Calculated properties

KBa2AsO5 [Immm] by DFT (r2SCAN) (remark: without LO-TO splitting) → maximum zone-center phonon frequency (no LO-TO splitting) 613 cm^-1
orthorhombic lanthanum bismuth telluride (La3Bi2Te) [Immm] by DFT (r2SCAN) (remark: without LO-TO splitting) → maximum zone-center phonon frequency (no LO-TO splitting) 128 cm^-1
trigonal GaB3As3Sb [P3m1] by optB88-vdW (remark: without LO-TO splitting) → maximum zone-center phonon frequency (no LO-TO splitting) 631 cm^-1
hexagonal calcium niobium sulfide (Ca4Nb2S9) [P6_3/m] by DFT (PBEsol) (remark: without LO-TO splitting) → maximum zone-center phonon frequency (no LO-TO splitting) 424 cm^-1